First-principles data

According to r2SCAN, H impurity at the Sigma 11 (113) symmetric tilt boundary about [1$\bar{1}$0] in fcc Rh (one segregated atom for every 0.84 nm² of boundary) (remark: only its sign was checked against measurements) has a Rice-Wang strengthening energy per solute atom (positive = strengthening, negative = embrittling), solute in its most stable site on either fracture surface of -0.74 eV and an areal change in separation energy caused by the solute, for the most favorable site on either fracture surface of -0.14 J m-2.
According to r²SCAN+rVV10, 1,3-dimethylimidazol-2-ylidene adsorbed on amorphous SiO2 with 4.1 Si-CH3 per nm² (coverage 0.69 per nm², intact) (remark: one small patch, and a learned potential made the glass) has a surface deformation energy of 2.18 eV, an adsorbate deformation energy of 0.14 eV, a ΔE$_{int}$ of the deformed adsorbate and slab of -3.36 eV and an adsorption energy contribution from nonlocal vdW correlation of -0.54 eV.
According to transition-state theory on ωB97M-V//r²SCAN+rVV10, tetrakis(tert-butoxo)hafnium adsorbed on hydroxylated m-ZrO$_{2}$($\bar{1}$11), bridging OH coverage 4.5 nm⁻² (A = 1.33 nm², P = 10 Pa) (remark: not checked against measurements; includes a rearrangement of the surface) has a base-10 logarithm of the equilibrium fractional coverage of the intact adsorbate at 250 °C, without reactions of 0.0.
According to r²SCAN + Boltzmann transport with electron-phonon scattering, Li2RhIn (F-43m) (remark: this method missed its lab check) has a phonon-limited electrical resistivity at 295 K of 8.14 uOhm cm and an electron mean free path λ at 295 K, from the ρλ product and the phonon-limited resistivity of 13.1 nm.
According to r²SCAN+rVV10, ClF$_{3}$ on Mo(110) with one threefold-hollow O per two surface Mo atoms in a (2×1) arrangement (coverage 0.89 per nm², reacted: split into Cl (on Mo) and 3 × F (on Mo), 3 Cl-F bonds opened) has a net Bader charge on the adsorbate's original atoms of -2.59 e and an adsorption-induced work function change of 0.39 eV.
At the r²SCAN-D4//ωB97X-D3(BJ) level, the gas-phase dissociative ionization e⁻ + SbEt3 → SbEt2 + C2H5⁺ + 2 e⁻ (remark: not checked against measurements) shows a minimum energy thermochemically required for the reaction at 0 K of 10.41 eV.
At the DD-PBE0 on HSE06 geometries level, Nb at an interstitial site (Nb$_{\mathrm{i}}$) in c-Si (charge +1, spin 1, about C3v symmetry, nucleus: Si with 4 Si at 2.33 to 2.36 Å, 4.82 Å from the atom with the most spin, mean of 3 alike) (remark: sensitive to the k-mesh; the isotropic part lacks core polarization) shows an isotropic HFCC of ²⁹Si of -13.7 MHz and an A$_{dip}$(²⁹Si) (A∥ = A$_{iso}$ + 2A_dip) of -1.89 MHz.
At the rev-vdW-DF2 level, the reaction MoO2Br2* + SiH3* → MoO2Br* + SiH3Br* on Si-terminated hexagonal MoSi2(10-11) shows a length of the breaking Mo-Br bond in the transition state of 2.69 angstrom, a TS Br···Si distance (bond formation) of 2.53 angstrom, a magnitude of the imaginary frequency at the transition state in the rigid-slab approximation of 187 1/cm, a net atomic Bader charges summed over the adsorbate in the transition state of -1.82 e and a ZPE correction to the forward barrier of 0.03 eV.
According to B3LYP-D4/C-PCM, the first transition state in the aqueous oxidation of the Si-H bond of Si(GeH3)(OH)2-H (a cluster model of SiGe) by HO2⁻ (3 further explicit waters, etchant at 1 mol/L, multistep oxidation; at this point: Si-O forms) has a r(Si–H_leaving) of 1.501 angstrom, a modulus of the imaginary frequency ω$_{i}$ of 106 1/cm, a forming Si–O bond distance of 2.351 angstrom and a bond angle between the attacking and departing groups of 177 °.
At the RPBE//rev-vdW-DF2 level, SiCl$_{3}$ adsorbed on silicon-terminated C54-TiSi$_{2}$(111) after deposition of 8.8 at./nm² of silicon (1.36 nm² of surface per periodic cell) (remark: the same calculation in rev-vdW-DF2 missed its lab check on clean surfaces) shows an E$_{form}$ (ref. HCl(g), SiH$_{4}$(g), H$_{2}$(g)) of -2.26 eV and an adsorption energy difference from the bare surface (positive if weaker) of -0.16 eV.
According to r²SCAN on r²SCAN+rVV10 geometries, the reaction Si-O + H2O → Si-OH + H-O of one molecule with one Si-O bond in SiOₓ (amorphous, x = 1.5, cell formula Si$_{44}$O$_{66}$) (for one representative 1.64 Å Si–O bond, attacked Si coordinated by 4 O, leaving O by 2 Si, Si–O–Si angle 124°) (remark: the same calculation in r2SCAN+rVV10 missed its lab check on reaction energies; the glass is a bond-switching model) has a reaction energy ΔE referenced to the isolated molecule and the bare glass, negative if favorable of 0.84 eV.
According to ωB97M-V//ωB97X-D3(BJ), the gas-phase dissociation SiEt2Cl → SiEtCl + C2H5 (remark: not checked against measurements) has a bond dissociation energy (BDE) at 0 K of 2.10 eV.
According to RPBE//rev-vdW-DF2, the elementary step acac* + CH$_{3}$OH* -> Hacac* + CH$_{3}$O* on the Ir(111) surface (Hacac: acetylacetone (enol), acac: acetylacetonate) (remark: the top lies below the separated reactants or products) has a barrier height from the separately adsorbed reactants of 0.31 eV.
At the rev-vdW-DF2 level, P adatom on a freestanding 2H-WSe$_{2}$ monolayer (remark: the same atoms are lower as another defect; not checked against measurements) shows a formation energy when neutral (from black P) of 3.12 eV.
According to PBEsol, P21/c-phase Hf$_{0.5}$Zr$_{0.5}$O$_{2}$ with 6.25% of cation sites Gd, 6.25% of cation sites Sc and 3.12% of O sites vacant to compensate charge (cell and ions relaxed to zero stress, single Hf$_{14}$Zr$_{14}$Gd$_{2}$Sc$_{2}$O$_{62}$ SQS cell) (remark: not checked against measurements) has a minimum pseudocubic lattice parameter of 5.164 angstrom, a pseudocubic lattice parameter b$_{pc}$, with a$_{pc}$ ≤ b$_{pc}$ ≤ c$_{pc}$ of 5.188 angstrom and a longest pseudocubic lattice parameter of 5.318 angstrom.
At the RPBE//rev-vdW-DF2 level, the reaction AlH3F* → AlH2F* + H* on Ru(0001) (remark: this method puts whole depositions too far uphill) shows a reaction energy E$_{rxn}$, non-interacting separate adsorbates of 0.02 eV.
At the scalar-relativistic Hartree-Fock level, the Y + Ba system (two neutral atoms in free space) (lowest state found, referenced to the free atoms) (remark: not checked against measurements) shows a pair potential V(r) at r = 2.4 Å of 2.838 eV, a pair potential V(r) at r = 2.6 Å of 1.510 eV and a pair potential V(r) at r = 2.8 Å of 0.642 eV.
According to r²SCAN-D4/SMD//B3LYP-D4, the breaking of the Al-O bond by aqueous Cl⁻ in aluminum silicate modeled as the cluster Al(OH)$_{2}$(H$_{2}$O)-OSi(OH)$_{3}$ (explicit solvation by 3 further H2O, 1 mol dm⁻³ etchant, mechanism in which the metal first coordinates the new ligand) (remark: this method missed its lab check; the change with temperature is unreliable; the metal has fewer neighbors than in many solids, so may react far more easily than its film; the metal may hold too few waters; ωB97M-V's barriers on metals are below measured ones; forms with a further bridge, which can be much lower, were left out) has a base-10 logarithm of the per-bond Eyring rate in s⁻¹ at 80 °C and an etchant concentration of 1 mol L⁻¹ of 4.0.
At the PBEsol level, HfO$_{2}$ in the antipolar Pbca phase with Al substituting on 6.25% of cation sites and O-site vacancies on 1.56% (compensating) plus 1.56% (uncompensated) of O sites (cell and ions relaxed to zero stress, single Hf$_{30}$Al$_{2}$O$_{62}$ SQS cell) (remark: not checked against measurements) shows a theoretical band-gap energy (counting any defect levels) of 1.40 eV.
At the HSE06-D3(BJ)//r²SCAN+rVV10 level, the reaction Mn* + PMe3(g) → Mn(PMe3)* at a top Mn atom (originally bonded to 5 Cl) on MnCl$_{2}$(10$\bar{1}$4) surface (simulation cell with a 1.58 nm² cross-section parallel to the surface) (remark: not checked against measurements) shows a reaction energy for uptake of the ligand of -1.33 eV.
At the r2SCAN level, an O atom (bonded to 2 In and 2 Zn; 3.23 Å from the defect) at an O vacancy (charge +2; the missing O was bonded to 2 In and 1 Zn; nearest metals In at 2.2 Å, Zn at 2.5 Å, Ga at 2.9 Å, In at 3.4 Å and Zn at 3.5 Å) in a-InGaZnO$_{4}$ cooled at a rate of 3 × 10¹² K/s (remark: such values missed their lab check; a learned potential made the glass) shows a C_Q (e²qQ/h) of ¹⁷O of -2.88 MHz and an electric field gradient asymmetry parameter of 0.78.
At the r2SCAN level, an In atom (bonded to 5 O; to 6 O without the defect; 2.52 Å from the defect) at an O vacancy (charge +2; the missing O was bonded to 1 In, 2 Ga and 1 Zn; nearest metals Ga at 2.4 Å, Zn at 2.5 Å, In at 2.5 Å, Ga at 2.8 Å and Ga at 3.6 Å) in amorphous In-Ga-Zn-O (In:Ga:Zn = 1:2:1) (remark: not checked against measurements; a learned potential made the glass; without the cell's charged background, about 0.2 eV higher per unit of positive charge; with the core hole its sign may differ) shows an initial-state In 1s binding energy relative to the average for indium in the defect-free film of 0.19 eV and an initial-state In 1s core-level binding energy shift relative to the same atom in the defect-free structure of 0.37 eV.
At the r²SCAN+rVV10 level, the reaction MoCl5 → MoCl4* + Cl* (dissociative adsorption) on Ti(0001) surface, no adsorbates or surface termination groups (cell cross-section 1.19 nm² parallel to the surface) (remark: r2SCAN+rVV10's magnetism here may be an artefact) shows a ZPE contribution to the surface reaction barrier E$_{a}$, referenced to the adsorbed reactant of -0.01 eV, a zero-point vibrational energy (ZPVE) correction to the TS energy, relative to the separated reactants of 0.02 eV, a ΔZPE_ads before reaction of 0.03 eV and a ZPE(product) − ZPE(separated reactants) of 0.03 eV.
At the LAK on r²SCAN geometries level, a Ga atom (bonded to 4 O; 3.77 Å from the defect) at an O vacancy holding one H (charge +1; as H on metal; the missing O was bonded to 3 In; nearest metals In at 2.1 Å, In at 2.2 Å, In at 2.6 Å, Zn at 3.3 Å and Zn at 3.5 Å) in amorphous In-Ga-Zn-O (In:Ga:Zn = 3:1:2) (remark: such values missed their lab check; a learned potential made the glass) shows a C_Q(⁷¹Ga) of 24.4 MHz.